ThCo3 (R-3m), (01-15) surface plane | r2SCAN meta-GGA (remark: perhaps lowered by a distortion) | specific surface energy 1.49 J m-2
Ge2SiP4 (I-42m) | r2SCAN+rVV10 | calculated band-gap energy 0.00 eV